Simulation summary

## monoclinic hafnium oxide (space group P2_1/c), substitutional silicon impurity at the hafnium site complexed with fluorine at an interstitial site, charge -1, C1 symmetry
HSE06 at r2SCAN's lattice results
bond length Si-F (at the defect): 1.528 Å

## bare NiAl(110) surface, Si atom (bonded to F and 3 C) of intact adsorbed SiMe3F, coverage 1.08 per nm²
r2SCAN+rVV10 results
bond length Si-F: 1.67 Å
bond length Si-C: 1.85 Å
height above the adsorbate-free surface's top heavy atom: 3.7 Å